## gas-phase reaction BMe2(NHEt) → BMe2(NH2) + C2H4
transition-state theory on PBE0-D3(BJ) results
remark: not checked against measurements
log10 of the HPL rate constant k∞ in s⁻¹ at 200 °C: -25.3
log10 of the HPL rate constant k∞ in s⁻¹ at 300 °C: -18.5
log10 of the HPL rate constant k∞ in s⁻¹ at 400 °C: -13.7

## the gas-phase reaction GeH3(nPr) → GeH4 + propene
transition-state theory on CCSD(T)//ωB97M-V results
remark: not checked against measurements
log10 of the HPL rate constant k∞ in s⁻¹ at 200 °C: -23.9
log10 of the HPL rate constant k∞ in s⁻¹ at 300 °C: -17.4
log10 of the HPL rate constant k∞ in s⁻¹ at 400 °C: -12.8

## gas-phase reaction BH2(NHMe) → BH3 + HN=CH2
transition-state theory on r2SCAN-D4//PBE0-D3(BJ) results
remark: not checked against measurements; the saddle lies below the separated products
log10 of the HPL rate constant k∞ in s⁻¹ at 200 °C: -12.9
log10 of the HPL rate constant k∞ in s⁻¹ at 300 °C: -7.6
log10 of the HPL rate constant k∞ in s⁻¹ at 400 °C: -4.5

## gas-phase reaction AsH2(nPr) → AsH3 + propene
transition-state theory on CCSD(T)//PBE0-D3(BJ) results
remark: not checked against measurements
log10 of the HPL rate constant k∞ in s⁻¹ at 200 °C: -15.2
log10 of the HPL rate constant k∞ in s⁻¹ at 300 °C: -10.1
log10 of the HPL rate constant k∞ in s⁻¹ at 400 °C: -6.6

## the gas-phase reaction SiH3(nBu) → SiH4 + C4H8, C4H8: 1-butene
transition-state theory on CCSD(T)//PBE0-D3(BJ) results
remark: not checked against measurements
log10 of the HPL rate constant k∞ in s⁻¹ at 200 °C: -22.4
log10 of the HPL rate constant k∞ in s⁻¹ at 300 °C: -16.2
log10 of the HPL rate constant k∞ in s⁻¹ at 400 °C: -11.9

## the gas-phase reaction PH2(SH) → PH + H2S
transition-state theory on ωB97M-V//PBE0-D3(BJ) results
remark: not checked against measurements; the products need a change of spin
log10 of the HPL rate constant k∞ in s⁻¹ at 200 °C: -13.5
log10 of the HPL rate constant k∞ in s⁻¹ at 300 °C: -8.8
log10 of the HPL rate constant k∞ in s⁻¹ at 400 °C: -5.4

## gas-phase reaction B(OMe)3 → BH(OMe)2 + HCHO
transition-state theory on CCSD(T)//PBE0-D3(BJ) results
remark: not checked against measurements
log10 of the HPL rate constant k∞ in s⁻¹ at 200 °C: -21.7
log10 of the HPL rate constant k∞ in s⁻¹ at 300 °C: -15.5
log10 of the HPL rate constant k∞ in s⁻¹ at 400 °C: -11.1

## the gas-phase reaction B(OEt)3 → B(OH)(OEt)2 + C2H4
transition-state theory on CCSD(T)//PBE0-D3(BJ) results
remark: not checked against measurements
log10 of the HPL rate constant k∞ in s⁻¹ at 200 °C: -16.9
log10 of the HPL rate constant k∞ in s⁻¹ at 300 °C: -11.4
log10 of the HPL rate constant k∞ in s⁻¹ at 400 °C: -7.6

## gas-phase reaction W(NtBu)2(NMe2)2 → W(NtBu)2H(NMe2) + MeN=CH2
transition-state theory on r2SCAN-D4//PBE0-D3(BJ) results
remark: not checked against measurements
log10 of the HPL rate constant k∞ in s⁻¹ at 200 °C: -10.3
log10 of the HPL rate constant k∞ in s⁻¹ at 300 °C: -6.3
log10 of the HPL rate constant k∞ in s⁻¹ at 400 °C: -3.5

## gas-phase reaction Ti(NMe2)3(OEt) → Ti(NMe2)3(OH) + C2H4
transition-state theory on CCSD(T)//PBE0-D3(BJ) results
remark: not checked against measurements
log10 of the HPL rate constant k∞ in s⁻¹ at 200 °C: -17.2
log10 of the HPL rate constant k∞ in s⁻¹ at 300 °C: -11.8
log10 of the HPL rate constant k∞ in s⁻¹ at 400 °C: -8.0

## gas-phase reaction GaH2(OiPr) → GaH2(OH) + propene
transition-state theory on ωB97M-V//PBE0-D3(BJ) results
remark: not checked against measurements
log10 of the HPL rate constant k∞ in s⁻¹ at 200 °C: -14.8
log10 of the HPL rate constant k∞ in s⁻¹ at 300 °C: -9.8
log10 of the HPL rate constant k∞ in s⁻¹ at 400 °C: -6.2

## gas-phase reaction As(NEt2)3 → AsH(NEt2)2 + EtN=CHMe
transition-state theory on ωB97M-V//PBE0-D3(BJ) results
remark: not checked against measurements
log10 of the HPL rate constant k∞ in s⁻¹ at 200 °C: -21.2
log10 of the HPL rate constant k∞ in s⁻¹ at 300 °C: -15.1
log10 of the HPL rate constant k∞ in s⁻¹ at 400 °C: -10.9